Simulation summary

orthorhombic Ag5In2 in Cccm, no. 66 | PET-OMat-S (machine-learned potential) | energy of formation -0.04 eV/atom
chi-WCo3 | DFT-PBEsol | energy of formation -0.14 eV/atom
rhombohedral Co3Ni2AgIn2 in R3m, no. 160 | DFT-r2SCAN | energy of formation 0.21 eV/atom
hexagonal SrAu2 in P6/mmm, no. 191 | LAK | energy of formation -0.86 eV/atom
orthorhombic Pb3HgS4 in Pmm2, no. 25 | DFT-PBEsol | energy of formation -0.40 eV/atom
rhombohedral CrPt2Al4 in R-3m, no. 166 | MACE-MPA-0 (machine-learned potential) | energy of formation -0.79 eV/atom
tetragonal Ti2Si3 in P-4c2, no. 116 | PET-OMat-S (machine-learned potential) | energy of formation -0.23 eV/atom
orthorhombic Sr3GeH2 in Cmcm, no. 63 | DFT-PBEsol | energy of formation -0.53 eV/atom
tetragonal Ca2Rh in I4/mcm, no. 140 | DFT-HSE06 | energy of formation -0.38 eV/atom
tetragonal ordered Mg0.5Cd0.25Hg0.25Te in I-4, no. 82 | WC (remark: doubtful: it includes the strain energy of another functional's geometry) | energy of formation -0.54 eV/atom
hexagonal Mn6BGe2 in P-62m, no. 189 | DFT (LDA) (remark: doubtful: it includes the strain energy of another functional's geometry) | energy of formation 0.11 eV/atom
trigonal AuIn2SnBi in P3m1, no. 156 | MACE-MPA-0 (machine-learned potential) | energy of formation -0.05 eV/atom
monoclinic Pb3Se4 in C2/m, no. 12 | TM (remark: doubtful: it includes the strain energy of another functional's geometry) | energy of formation -0.32 eV/atom
triclinic C42H24N16S2 in P-1, no. 2 | r2SCAN+D3(BJ) | energy of formation 0.12 eV/atom
orthorhombic K2PdS2 in Immm, no. 71 | DFT-r2SCAN | energy of formation -1.09 eV/atom
monoclinic Ba3Ag2Sb4 in C2/m, no. 12 | SCAN+rVV10 | energy of formation -0.83 eV/atom